Simulation summary

Formula & Space group & Case & Theory & Remark & Conductance per unit width in the ballistic limit [G₀/nm] & Sharvin conductance per unit cross section GSh/A [×10¹⁵ S/m²] & Area-normalized ballistic conductance relative to bulk & Conductivity ratio σ/σ_bulk assuming equal, constant relaxation times \\
\hline
RhAl & Pm-3m & free-standing 4 nm thick (110) film, 19 atomic layers, 300 K, current along [001] & RPBE on rescaled r2SCAN geometries & not checked against measurements & 25.5 & 0.487 & 1.02 & 0.880 \\